Simulation summary

Lu3AsS2 (space group P-3m1); PET-OMat-S (machine-learned potential); C44 75.39 GPa; VRH Poisson's ratio 0.279; longitudinal wave speed c$_L$ in a polycrystal 4.241 km/s; v$_t$ (polycrystal) 2.348 km/s; Debye temperature Θ$_D$ from the average sound velocity 283.6 K
BaGa3Si (space group I4mm); r2SCAN; mean atomic volume 21.9 Å3/atom
ZrAuCu (space group P-6m2); PBEsol; lowest zone-centre optic mode frequency (negative when imaginary) 92.58 cm^-1; phonon contribution to the basal-plane electrical resistivity at room temperature 26.89 micro-ohm cm; 300 K lattice-scattering resistivity along c 17.08 micro-ohm cm; EPC constant λ 0.485; electron MFP at room temperature 5.261 nm
Hf3Ru (space group Immm); r2SCAN (remark: without LO-TO splitting); maximum zone-center phonon frequency (no LO-TO splitting) 191 cm^-1
gamma′-Ni3Al (space group Pm-3m), +0.8% biaxial strain in the (001) plane; optB86b-vdW+SOC; magnetic moment 0.17 μB/atom [expt.: unstrained Ni3Al (L12, Pm-3m): saturation moment per atom 0.0575 μB]
TaNb3Ni2 (space group Amm2), -2.4% biaxial strain in the (100) plane, other dimensions held; vdW-DF2; electronic DOS in a window of about ±0.2 eV centered on the Fermi energy 0.773 states/eV per atom
Ni$_2$PdCo (space group No. 160), +1.2% biaxial strain in the (0001) plane; PBEsol (remark: without LO-TO splitting); maximum zone-center phonon frequency (no LO-TO splitting) 307 cm^-1
Mg$_4$SeTe$_3$ (space group No. 31); PET-OMat-S (machine-learned potential); ω$_{max}$(Γ) of the simulation cell 277.3 cm^-1